Crystal; System; Functional; Remark; Initial-state O 1s binding-energy shift (relative to its element's mean in the defect-free film) [eV]; Initial-state O 1s binding-energy shift (relative to the same atom without the defect) [eV]
amorphous InGaZnO4 (cooled at 3 K/ps); "O atom (of a hydroxyl; neighbours In at 2.19 Å (which has 6 O), In at 2.20 Å (5 O), In at 2.29 Å (5 O); H at 0.997 Å; 1.0 Å from the defect) at interstitial H (charge +1; as a hydroxyl; nearest metals In at 2.5 Å, In at 2.7 Å, In at 2.7 Å, Zn at 2.7 Å and Ga at 2.7 Å)"; r2SCAN meta-GGA; "not checked against measurements; a learned potential made the glass; without the cell's charged background, about 0.2 eV higher per unit of positive charge; with the core hole its sign may differ"; 1.03; 1.74